Formula & Symmetry & Case & Theory & Remark & Result \\
\hline
O vacancy with added H near the interface of orthorhombic Hf$_{0.5}$Zr$_{0.5}$O$_{2}$(100) on amorphous SiO$_{2}$ & - & at a depth of 0.6 Å in amorphous SiO$_{2}$ from interface 1 & HSE06 & one site in one model; shallow levels aren't counted; the passivant doesn't stay bonded at the defect; includes a wider rearrangement of the stack & preferred charge state with E$_{F}$ at the top of the valence band of orthorhombic Hf$_{0.5}$Zr$_{0.5}$O$_{2}$ 3 e \\
bare Rh(111) & - & band of the rock of CH3 bonded to Al and Rh (the lower in wavenumber of 2 such; one mode per cell) at the reacting site after the step AlMe3 → AlMe2* + Me*, 1.0 nm² cell & PBEsol & such values missed their lab check in r2SCAN+rVV10; the product may have lower forms & harmonic normal-mode frequency 562 cm-1 \\
O interstitial near the SiO$_{2}$–Si(111) interface & - & d = 0.6 Å into Si from interface 1, 2-fold Si coordination for q = 0, 2-fold for q = -2 & r2SCAN & one site in one model; one charge is only metastable; its depth differs with its charge; the same calculation in HSE06 missed its lab check & trap energy E$_{T}$ − E$_{V}$ for the 0/-2 transition, referenced to the Si valence band 2.10 eV \\
HfZrO$_{4}$ & Pc & $\mathrm{F_{O}}$–$\mathrm{Al_{Zr}}$, polar orthorhombic phase, Hf and Zr in alternate (001) planes, charge -1, spin 1/2, on the O site with 1 Hf and 2 Zr at a mean 2.11 Å, about C1 symmetry, nucleus: Zr with 6 O at 2.08 to 2.44 Å and 1 F at 2.47 Å, with the most spin & HSE06 & hardly checked against measurements for such a metal; much of the isotropic part may be the PAW potential's error; the isotropic part is numerically unsure by about 3 MHz; the orbital term is left out, and may be large; the isotropic part lacks core polarization & A(⁹¹Zr) principal value (smallest in magnitude) 34.6 MHz; ⁹¹Zr principal hyperfine coupling constant of intermediate magnitude 68.3 MHz; zirconium-91 principal hyperfine coupling (largest in magnitude) 80.6 MHz \\
alpha-Al$_{2}$O$_{3}$ & R$\bar{3}$c & $\mathrm{Ge_{Al}}$–$\mathrm{Ge_{Al}}$, ground-state configuration in each charge state & DD-r2SCAN & the pair may not be bound; not checked against measurements & Ω$_{rel}$ for q = +2 with E$_{F}$ at the valence-band maximum 3.4 Å3; Ω$_{rel}$ for q = +2 with E$_{F}$ at the conduction-band minimum 19.5 Å3; dΔE_f/dε for (001) in-plane biaxial strain (positive in tension), q = +2, ε$_{F}$ = 0 at the VBM 72 meV/%; minimum ∂E$_{form}$/∂ε over orientations, uniaxial tension along [100] with lateral relaxation, charge state +2, Fermi level at E$_{v}$ 25 meV/%; maximum strain derivative of the defect formation energy over orientations, uniaxial tension along [100], charge state +2, Fermi level at the VBM 26 meV/% \\
oxygen interstitial defect in amorphous In-Ga-Zn oxide of metal composition In:Ga:Zn = 10:1:1 & - & at a site where it rests at charge 0 as a peroxide ion, with O bonded to Ga at 1.86 Å, In at 2.40 Å, and O bonded to Zn at 2.19 Å, In at 2.20 Å, In at 2.22 Å & HISS & a learned potential made the glass; not checked against measurements, and a related check on crystals missed; a single hole may be bound too weakly; one site in one model; a lower form exists & (-1/-2) double acceptor level below the conduction band 1.13 eV; (-1/-2) double acceptor level above the valence band 2.03 eV \\
amorphous mixed oxide of indium, gallium and zinc in the atomic proportions 2:1:3 & - & O atom (bonded to 1 In, 1 Ga and 1 Zn; to 2 In and 2 Zn without the defect; 2.69 Å from the defect) at an O vacancy (charge +2; the missing O was bonded to 1 Ga and 2 Zn; nearest metals Zn at 2.0 Å, Ga at 2.4 Å, Zn at 2.7 Å, Zn at 2.8 Å and Ga at 3.3 Å) & r2SCAN & such values missed their lab check; a learned potential made the glass; includes a lasting rearrangement of the glass & C_Q (e²qQ/h) of ¹⁷O 4.37 MHz; quadrupole asymmetry parameter η 0.23 \\
Gd-doped polar orthorhombic HfO$_{2}$ (Pca2₁) with Gd on 6.25% of cation sites and charge-compensating vacancies on 1.56% of O sites & - & (111) film, +3% biaxial strain, one Hf$_{30}$Gd$_{2}$O$_{63}$ SQS, lowest-barrier unconstrained switching path found, 32 f.u. & LDA & not checked against measurements & barrier height for polarization switching 20.6 meV per formula unit \\
amorphous oxide of In and Zn in the atomic ratio 5:1 & - & O atom (neighbours In at 2.17 Å (which has 6 O), In at 2.18 Å (4 O), In at 2.21 Å (6 O), In at 2.25 Å (5 O); 2.41 Å from the defect) at an O vacancy (charge 0; the missing O was bonded to 4 In; nearest metals In at 1.9 Å, In at 1.9 Å, In at 2.3 Å, In at 2.4 Å and In at 3.8 Å) & r2SCAN with a full core hole & such values missed their lab check; a learned potential made the glass; it may ionize in a larger cell & E$_{onset}$(with defect) − E$_{onset}$(without defect) for the same atom's O K-edge absorption -0.47 eV; O K-edge absorption centroid shift relative to the same atom without the defect -0.22 eV \\
a vacancy of O at the 180° domain wall on (010) in polar orthorhombic (Pca21) Hf0.5Zr0.5O2 & - & with the tetragonal pattern kept and the polar layers in register, cations ordered in planes that alternate along c, at -1% biaxial strain across the polar axis, charge 0, defect at (0.25, 0.75, 0.25) of the non-polar parent's cell, 3-fold O site, one defect per 53 Å² of wall, wall moving with oxygen staying in its cation tetrahedron & LDA on r2SCAN+rVV10 geometries & not checked against measurements; may be far too low, as this method favours a form midway through the step & pristine-wall migration barrier for the same area of wall 0.025 eV \\
interstitial H near the Si$_{3}$N$_{4}$/GaN(1$\bar{1}$00) interface & - & 0.0 Å into the GaN layer from interface 2, coordination 1 N (q = +1) and 1 Si (q = -1) & HISS & one site in one model; its depth differs with its charge; the same calculation in HSE06 missed its lab check & E(+1/-1) − E$_{V}$, with E$_{V}$ of GaN 3.96 eV \\
splitting of surface-bound SiH$_{3}$CH$_{3}$ into surface-bound SiH$_{2}$CH$_{3}$ and one hydrogen adatom on the Si termination of C54-TiSi$_{2}$(111) precovered with N(CH$_{3}$)$_{2}$ at an areal density of 3.7 nm⁻² & - & surface cell area 1.36 nm² & RPBE//rev-vdW-DF2 & the barrier may be too high, as the path starts above the reactants' lowest state; the layer rearranges into a higher form than its reference, and a lower one may exist; it binds differently on the clean surface; the clean surface's value is doubtful & transition-state destabilization relative to the clean surface, both energies referenced to the gas (positive = less stable) 1.08 eV \\
CH$_{3}$OH on CO-precovered Mo(110) (12.5 CO/nm²) & - & surface cell area 1.12 nm² & rev-vdW-DF2 & this method missed its lab check on clean surfaces & adsorption energy E$_{ads}$ (negative = bound) -0.50 eV; ΔE$_{ads}$ relative to the clean surface (positive = weaker adsorption) 0.34 eV \\
zincblende SiGe & - & $\mathrm{Mn_{Si}}$ defect, an ordered alloy, charge 0, spin 3/2, about C3v symmetry, nucleus: Ge with 3 Si at 2.37 to 2.40 Å and 1 Mn at 2.51 Å, 2.51 Å from the atom with the most spin, mean of 3 alike & HSE06 & may be spin-contaminated; sensitive to the k-mesh; the isotropic part lacks core polarization & principal HFCC A(⁷³Ge), smallest in magnitude 11.0 MHz; ⁷³Ge principal hyperfine coupling constant of intermediate magnitude 11.3 MHz; ⁷³Ge principal hyperfine coupling constant (largest in magnitude) 23.7 MHz \\
CF$_{2}$ on the InP(100) 2×2 reconstruction, P-dimer terminated, one H per dimer & - & molecularly adsorbed at 0.72 per nm² & r2SCAN+rVV10 & at best metastable, as a reacted form is lower in r2SCAN+rVV10; a bond of the surface opens & shortest bond from adsorbate C to surface In 2.23 Å; shortest bond from adsorbate C to surface P 1.88 Å; largest C-F bond length change upon adsorption 0.098 Å \\
Mo$_{2}$N & I4$_{1}$/amd & free-standing 1.12 nm thick (101) film, atomic layers: 18, termination: Mo on both faces, as-cut spacing to next Mo/N layer: 0.94 Å & r2SCAN & - & relaxed d_1,2 (top layer = 1) 0.736 Å; relaxed interlayer spacing d_2,3 (layers numbered from the top, negative as they have exchanged places) -0.144 Å; relaxed d_3,4 (top layer = 1) 1.031 Å \\